compound & case & method & remark & result \\
\hline
hydroxylated (-111) surface of monoclinic ZrO2, with 4.5 bridging OH groups per nm² & reaction O-H* + RuCpEt(CO)2 → O-RuEt(CO)2* + CpH (RuCpEt(CO)2 = dicarbonyl(cyclopentadienyl)(ethyl)ruthenium), 1.33 nm² supercell, gas pressure 10 Pa & transition-state theory on optB88-vdW//r2SCAN+rVV10 & r2SCAN+rVV10 missed its lab check on sticking probabilities & log10 of the net rate per site in s⁻¹, ignoring competing reactions (150 °C) -7.1; log10 of the net rate per site in s⁻¹, ignoring competing reactions (250 °C) -5.1; log10 of the net rate per site in s⁻¹, ignoring competing reactions (350 °C) -3.8; log10 of the net rate per site in s⁻¹, ignoring competing reactions (450 °C) -2.9 \\
amorphous Si3N4 with 4.3×10¹⁴ cm⁻² NH2 and 4.3×10¹⁴ cm⁻² NH & reaction N-[C4H8O]* + Mo(NtBu)2(NMe2)2 → N-Mo(NtBu)2(NMe2)* + [C4H8O]NMe2* (Mo(NtBu)2(NMe2)2 = bis(tert-butylimido)bis(dimethylamido)molybdenum) at a full inhibitor layer of butanal (bound by butanal → C4H8O*; 0.9 per nm²), 1.16 nm² supercell, gas pressure 10 Pa & transition-state theory on rev-vdW-DF2//r2SCAN+rVV10 & not checked against measurements; crowded by its periodic images; from a constrained structure, not a true saddle; its edge-sharing tetrahedra may be unusually reactive; one patch of a glass that a learned potential made; the final products' energy is unknown; the slab has a lower form; with estimated vibrations & log10 of the net rate per site in s⁻¹, ignoring competing reactions (150 °C) -54.2; log10 of the net rate per site in s⁻¹, ignoring competing reactions (250 °C) -44.7; log10 of the net rate per site in s⁻¹, ignoring competing reactions (350 °C) -38.2 \\
a-HfO2 slab with 6.7 surface OH per nm² & reaction O-H* + Ru(EtCp)2 → O-Ru(EtCp)* + EtCpH (Ru(EtCp)2 = bis(ethylcyclopentadienyl)ruthenium) at a full inhibitor layer of 3-hexyne (bound by hexyne + H* → C6H11*; 2.5 per nm²), less one molecule per cell,, 1.19 nm² supercell, gas pressure 10 Pa & transition-state theory on ωB97M-V//r2SCAN+rVV10 & not checked against measurements; crowded by its periodic images; from a constrained structure, not a true saddle; one patch of a glass that a learned potential made; with estimated vibrations & log10 of the net rate per site in s⁻¹, ignoring competing reactions (150 °C) -20.2; log10 of the net rate per site in s⁻¹, ignoring competing reactions (250 °C) -16.3; log10 of the net rate per site in s⁻¹, ignoring competing reactions (350 °C) -13.9 \\
a-Ta2O5 slab with 4.7 surface OH per nm² & reaction O-H* + Hf(NMe2)4 → O-Hf(NMe2)3* + HNMe2 (Hf(NMe2)4 = tetrakis(dimethylamido)hafnium) at a full inhibitor layer of ethanol (bound by EtOH + OH* → C2H5O* + H2O; 4.7 per nm²), less one molecule per cell,, 1.27 nm² supercell, gas pressure 10 Pa & transition-state theory on ωB97M-V//r2SCAN+rVV10 & not checked against measurements; an upper limit; one patch of a glass that a learned potential made; the slab has a lower form; with estimated vibrations & log10 of the net rate per site in s⁻¹, ignoring competing reactions (150 °C) 4.1; log10 of the net rate per site in s⁻¹, ignoring competing reactions (250 °C) 4.1; log10 of the net rate per site in s⁻¹, ignoring competing reactions (350 °C) 4.0 \\
SiOCH model surface of methylated a-SiO2 (2.8 Si-CH3/nm², 1.4 OH/nm²) & reaction OH* + phenol → OPh* + H2O, 1.45 nm² supercell, gas pressure 10 Pa & transition-state theory on ωB97M-V//r2SCAN+rVV10 & r2SCAN+rVV10 missed its lab check on sticking probabilities; one patch of a glass that a learned potential made; the slab may have a lower form; with estimated vibrations & log10 of the net rate per site in s⁻¹, ignoring competing reactions (150 °C) -8.9; log10 of the net rate per site in s⁻¹, ignoring competing reactions (250 °C) -7.5; log10 of the net rate per site in s⁻¹, ignoring competing reactions (350 °C) -6.5; log10 of the net rate per site in s⁻¹, ignoring competing reactions (450 °C) -5.8 \\
model native oxide of Cu: Cu2O(100), bridging OH coverage 5.6 per nm² & reaction O-H* + HfCp2Cl2 → O-Hf(C5H5)Cl2* + CpH (HfCp2Cl2 = dichlorobis(cyclopentadienyl)hafnium), 1.43 nm² supercell, gas pressure 10 Pa & transition-state theory on HSE06-D3(BJ)//r2SCAN+rVV10 & r2SCAN+rVV10 missed its lab check on sticking probabilities; with estimated vibrations & log10 of the net rate per site in s⁻¹, ignoring competing reactions (150 °C) -4.0; log10 of the net rate per site in s⁻¹, ignoring competing reactions (250 °C) -2.3; log10 of the net rate per site in s⁻¹, ignoring competing reactions (350 °C) -2.2; log10 of the net rate per site in s⁻¹, ignoring competing reactions (450 °C) -2.1 \\
a-TiO2 slab with 4.1 surface OH per nm² & reaction [C4H9S]* + Ru(tmm)(CO)3 → [C4H9S]Ru(tmm)(CO)2* + CO (Ru(tmm)(CO)3 = tricarbonyl(trimethylenemethane)ruthenium) at a full inhibitor layer of butanethiol (bound by BuSH + OH* → C4H9S* + H2O; 2.7 per nm²), less one molecule per cell,, 1.46 nm² supercell, gas pressure 10 Pa & transition-state theory on rev-vdW-DF2//r2SCAN+rVV10 & not checked against measurements; from a constrained structure, not a true saddle; one patch of a glass that a learned potential made; with estimated vibrations & log10 of the net rate per site in s⁻¹, ignoring competing reactions (150 °C) -5.8; log10 of the net rate per site in s⁻¹, ignoring competing reactions (250 °C) -4.8; log10 of the net rate per site in s⁻¹, ignoring competing reactions (350 °C) -4.1 \\
clean (100) surface of TiN & reaction [C2H3O2]* + Ru(tmm)(CO)3 → [C2H3O2]Ru(tmm)(CO)2* + CO (Ru(tmm)(CO)3 = tricarbonyl(trimethylenemethane)ruthenium) at a full inhibitor layer of acetic acid (bound by AcOH → C2H3O2* + ½ H2; 5.6 per nm²), less one molecule per cell,, 1.78 nm² supercell, gas pressure 10 Pa & transition-state theory on optB88-vdW//r2SCAN+rVV10 & not checked against measurements; an upper limit; from a constrained structure, not a true saddle; other bonds change too; the final products' energy is unknown; the true top may be higher; with estimated vibrations & log10 of the net rate per site in s⁻¹, ignoring competing reactions (150 °C) -12.0; log10 of the net rate per site in s⁻¹, ignoring competing reactions (250 °C) -9.5; log10 of the net rate per site in s⁻¹, ignoring competing reactions (350 °C) -8.0 \\
W (110), bare & reaction Mo(NtBu)2(NMe2)2 → Mo(NtBu)2(NMe2)* + NMe2* (Mo(NtBu)2(NMe2)2 = bis(tert-butylimido)bis(dimethylamido)molybdenum) at a full inhibitor layer of (dimethylamino)trimethylsilane (bound by SiMe3(NMe2) → SiC5H14N* + ½ H2; 2.0 per nm²), less one molecule per cell,, 1.48 nm² supercell, gas pressure 10 Pa & transition-state theory on r2SCAN+rVV10 & not checked against measurements; an unconfirmed saddle; the inhibitors move aside, over an unknown barrier; the product can fall back, so it assumes a further step that takes 1 s; with estimated vibrations & log10 of the net rate per site in s⁻¹, ignoring competing reactions (150 °C) 2.9; log10 of the net rate per site in s⁻¹, ignoring competing reactions (250 °C) 2.3; log10 of the net rate per site in s⁻¹, ignoring competing reactions (350 °C) 2.0 \\
amorphous WO3 with 4.1 OH per nm² (a model of tungsten's native oxide) & reaction O-H* + Ru(tmm)(CO)3 → O-Ru(CO)3(tmm·H)* (Ru(tmm)(CO)3 = tricarbonyl(trimethylenemethane)ruthenium) at a full inhibitor layer of (dimethylamino)trimethylsilane (bound by SiMe3(NMe2) + H* → SiC3H9* + C2H7N; 2.7 per nm²), less one molecule per cell,, 1.46 nm² cell, gas at 10 Pa & transition-state theory on r2SCAN+rVV10 & not checked against measurements; a higher saddle may lie on the way; no saddle was found; one patch of a glass that a learned potential made; the product can fall back, so it assumes a further step that takes 1 s; the products lie above the transition state; with estimated vibrations & log10 of the net rate per site in s⁻¹, ignoring competing reactions (150 °C) -26.8; log10 of the net rate per site in s⁻¹, ignoring competing reactions (250 °C) -24.4; log10 of the net rate per site in s⁻¹, ignoring competing reactions (350 °C) -22.7 \\
Ru (0001), bare & reaction Hf(NMe2)4 → C8H23HfN4* + H* (by C-H scission; Hf(NMe2)4 = tetrakis(dimethylamido)hafnium) at a full inhibitor layer of 1-hexyne (bound by BuCCH → C6H9* + ½ H2; 6.3 per nm²), 1.57 nm² supercell, gas pressure 10 Pa & transition-state theory on rev-vdW-DF2//r2SCAN+rVV10 & not checked against measurements; a surface atom is drawn up, over an unknown barrier; from a constrained structure, not a true saddle; the final products' energy is unknown; with estimated vibrations & log10 of the net rate per site in s⁻¹, ignoring competing reactions (150 °C) -78.5; log10 of the net rate per site in s⁻¹, ignoring competing reactions (250 °C) -64.8; log10 of the net rate per site in s⁻¹, ignoring competing reactions (350 °C) -55.4 \\
H-terminated Ge(100)-(2×1), one H per surface dimer atom & reaction Ge-H* + SnCl4 → Ge-Cl* + SnHCl3, 1.28 nm² supercell, gas pressure 10 Pa & transition-state theory on r2SCAN+rVV10 & this method missed its lab check on sticking probabilities & log10 of the net rate per site in s⁻¹, ignoring competing reactions (150 °C) -5.6; log10 of the net rate per site in s⁻¹, ignoring competing reactions (250 °C) -4.5; log10 of the net rate per site in s⁻¹, ignoring competing reactions (350 °C) -3.7; log10 of the net rate per site in s⁻¹, ignoring competing reactions (450 °C) -3.1 \\
a-Al2O3 slab with 7.2 surface OH per nm² & reaction Mo(C6H6)2 → Mo(C6H6)* + C6H6 at a full inhibitor layer of (dimethylamino)trimethylsilane (bound by SiMe3(NMe2) + H* → SiC3H9* + C2H7N; 2.7 per nm²), less one molecule per cell,, 1.11 nm² supercell, gas pressure 10 Pa & transition-state theory on rev-vdW-DF2//r2SCAN+rVV10 & not checked against measurements; a structure isn't fully relaxed; from a constrained structure, not a true saddle; one patch of a glass that a learned potential made; the slab has a lower form; the true top may be higher; with estimated vibrations & log10 of the net rate per site in s⁻¹, ignoring competing reactions (150 °C) -14.0; log10 of the net rate per site in s⁻¹, ignoring competing reactions (250 °C) -10.7; log10 of the net rate per site in s⁻¹, ignoring competing reactions (350 °C) -8.4 \\
clean p(2×2)-reconstructed Si(100) surface with asymmetric dimers & reaction PH3 → PH2* + H*, 1.18 nm² supercell, gas pressure 10 Pa & transition-state theory on rev-vdW-DF2//r2SCAN+rVV10 & this method missed its lab check on sticking probabilities; a by-product's leaving isn't counted; a lower path may exist; the product can fall back, so it assumes a further step that takes 1 s & log10 of the net rate per site in s⁻¹, ignoring competing reactions (150 °C) 4.6; log10 of the net rate per site in s⁻¹, ignoring competing reactions (250 °C) 4.6; log10 of the net rate per site in s⁻¹, ignoring competing reactions (350 °C) 2.9; log10 of the net rate per site in s⁻¹, ignoring competing reactions (450 °C) 0.9 \\
Cu (111), bare & reaction Hf(NMe2)4 → Hf(NMe2)3* + NMe2* (Hf(NMe2)4 = tetrakis(dimethylamido)hafnium) at a full inhibitor layer of ethanol (bound by EtOH → C2H5O* + ½ H2; 4.7 per nm²), 1.48 nm² supercell, gas pressure 10 Pa & transition-state theory on rev-vdW-DF2//r2SCAN+rVV10 & not checked against measurements; a product has no bond to the surface, and might desorb; from a constrained structure, not a true saddle; includes a rearrangement of the surface; the inhibitors move aside, over an unknown barrier; the product can fall back, so it assumes a further step that takes 1 s; with estimated vibrations & log10 of the net rate per site in s⁻¹, ignoring competing reactions (150 °C) -16.8; log10 of the net rate per site in s⁻¹, ignoring competing reactions (250 °C) -14.7; log10 of the net rate per site in s⁻¹, ignoring competing reactions (350 °C) -13.3 \\
Mo (110), bare & reaction HfI4 → HfI3* + I*, 1.12 nm² supercell, gas pressure 10 Pa & transition-state theory on r2SCAN+rVV10 & this method missed its lab check on sticking probabilities; no saddle was found; the path is probably at a poor site; the product can fall back, so it assumes a further step that takes 1 s & log10 of the net rate per site in s⁻¹, ignoring competing reactions (150 °C) -4.0; log10 of the net rate per site in s⁻¹, ignoring competing reactions (250 °C) -3.3; log10 of the net rate per site in s⁻¹, ignoring competing reactions (350 °C) -2.7; log10 of the net rate per site in s⁻¹, ignoring competing reactions (450 °C) -2.4 \\